First-principles data

compound	space group	system	theory	remark	result
PdAu2Cu4Sn5	P3m1, trigonal	Ni-for-Cu substitution (site 1 of 4), 1 out of 12	optB88-vdW	-	N(E) within ~0.4 eV of EF 0.407 states/eV per atom
tantalum(IV) sulfide	P4_2/mnm, tetragonal	-	LDA	-	N(E) within ~0.4 eV of EF 0.503 states/eV per atom
Ba2SrIn	P1, triclinic	Ca-for-Ba substitution (11-fold site), 1 out of 16	HSE06	doubtful: this method may have relaxed the cell to another structure than the given one	N(E) within ~0.4 eV of EF 0.899 states/eV per atom
La4CSe3	P2/c, monoclinic	neutral La-site vacancy (next to 2 C and 4 Se), cell size N_atoms = 32	HSE06	-	N(E) within ~0.4 eV of EF 0.258 states/eV per atom
MoAl5	R-3c	Pt substituting for Mo, 1 in 8	optB88-vdW	-	N(E) within ~0.4 eV of EF 0.305 states/eV per atom
Au4In3Sn3Sb2	Cm	-	r2SCAN+SOC	-	N(E) within ~0.4 eV of EF 0.377 states/eV per atom
Au3Cu	Pmmn, orthorhombic	Ni-for-Au substitution (site 2 of 2), 1 out of 24	PBEsol	-	N(E) within ~0.4 eV of EF 0.340 states/eV per atom
Rh3Co4	Imm2, orthorhombic	-	r2SCAN	-	N(E) within ~0.4 eV of EF 0.954 states/eV per atom; spin polarization near EF -45.33 %; maximum site-projected spin moment 2.225 μB
Zr3AlO	Cmcm, orthorhombic	neutral interstitial Al, cell size N_atoms = 30	PBEsol	-	N(E) within ~0.4 eV of EF 0.602 states/eV per atom
TiNiC	P-62m, hexagonal	-	LDA	-	N(E) within ~0.4 eV of EF 0.523 states/eV per atom
RuBiAs	P2_1/c, monoclinic	-	PBEsol	-	N(E) within ~0.4 eV of EF 0.647 states/eV per atom; modulus of rigidity (Hill average) 40.08 GPa; aggregate Young's modulus Y (VRH) 107.7 GPa; ν_VRH 0.343; longitudinal acoustic velocity (polycrystalline average) 4.046 km s⁻¹; speed of sound (shear waves, polycrystal) 1.977 km s⁻¹
TiW2Mn	F-43m	-	BEEF-vdW	-	N(E) within ~0.4 eV of EF 0.686 states/eV per atom
HfTiGe	P4/nmm, tetragonal	Nb-for-Hf substitution, 1 out of 8	BLYP	-	N(E) within ~0.4 eV of EF 0.764 states/eV per atom
La2AuIn8	P4/mmm	Sr substituting for La, 1 in 8	HSE06	-	N(E) within ~0.4 eV of EF 0.366 states/eV per atom
FePdNi	P-6m2, hexagonal	-	r2SCAN	-	N(E) within ~0.4 eV of EF 0.733 states/eV per atom; spin polarization near EF -64.21 %; maximum site-projected spin moment 3.184 μB
trinickel silicide	Pm-3m, cubic	Ir-for-Si substitution, 1 out of 8	HSE06	-	N(E) within ~0.4 eV of EF 0.521 states/eV per atom
SrPd2Ge2	I4/mmm, tetragonal	K-for-Sr substitution, 1 out of 5	r2SCAN	-	N(E) within ~0.4 eV of EF 0.503 states/eV per atom
WFeCo2	P4/mmm, tetragonal	Mo-for-W substitution, 1 out of 8	HISS	-	N(E) within ~0.4 eV of EF 0.205 states/eV per atom
La2Ni3AuAs4	P-4m2, tetragonal	neutral As-site vacancy (site 3 of 3), cell size N_atoms = 40	r2SCAN	-	N(E) within ~0.4 eV of EF 0.456 states/eV per atom
V4Rh4Co	I4/mmm, tetragonal	Au-for-Rh substitution, 1 out of 12	HISS	-	N(E) within ~0.4 eV of EF 0.458 states/eV per atom
ScRu3Sn2	P-3m1, trigonal	neutral Sn-site vacancy (site 2 of 3), cell size N_atoms = 36	PBEsol	doubtful	N(E) within ~0.4 eV of EF 0.771 states/eV per atom
In9Ga2Sn	Pmmm	-	SCAN+rVV10	-	N(E) within ~0.4 eV of EF 0.426 states/eV per atom
Ca2In3	Fdd2	Zn substituting for In (site 1 of 2), 1 in 18	vdW-DF-cx	-	N(E) within ~0.4 eV of EF 0.504 states/eV per atom
PtNi2Cu3Al6	P4mm	-	PBEsol	-	N(E) within ~0.4 eV of EF 0.261 states/eV per atom